DFT results

Hf4N2AsSb (P-6m2) by r2SCAN => ΔEf -1.24 eV atom⁻¹
TiSn3S3Se5 (P3m1) by optB88-vdW => ΔEf -0.58 eV atom⁻¹
HfVS2Se2 (C2/m) by TM (remark: doubtful: it includes the strain energy of another functional's geometry) => ΔEf -1.15 eV atom⁻¹
Zr2PtIrSi2 (Pmn21) by r2SCAN => ΔEf -1.22 eV atom⁻¹
ordered Al1.5Ga0.5S2Te (Cm) by HSE06 => ΔEf -0.84 eV atom⁻¹
ordered Sn0.7Si0.3 (R3m) by BEEF-vdW => ΔEf 0.13 eV atom⁻¹
Zr4CN3 (Pmmm) by PET-OMat-S (machine-learned potential) => ΔEf -1.62 eV atom⁻¹
ordered Mg0.25Cd0.75S0.75Te0.25 (Pmn2_1) by MACE-MPA-0 (machine-learned potential) => ΔEf -0.76 eV atom⁻¹
BaSrCaS3 (C2/m) by rev-vdW-DF2 => ΔEf -2.26 eV atom⁻¹
Zr2Ge (I4/mcm) by r2SCAN+rVV10 => ΔEf -0.84 eV atom⁻¹
Cu2Ag (Fd-3m) by PBEsol => ΔEf 0.07 eV atom⁻¹
scandium orthoniobate (F-43m) by r2SCAN+D3(BJ)-ATM => ΔEf -3.10 eV atom⁻¹
Ba3Sc2ZrS9 (P-3m1) by LDA (remark: doubtful: it includes the strain energy of another functional's geometry) => ΔEf -2.09 eV atom⁻¹
Ti3VW2Rh3Ga3 (Imm2) by PBEsol (remark: not the ground state) => ΔEf -0.30 eV atom⁻¹
Sc2CF2 (P-3m1) by PBEsol => ΔEf -2.53 eV atom⁻¹
SiGe (P-6m2) by RPA@r2SCAN => ΔEf 0.02 eV atom⁻¹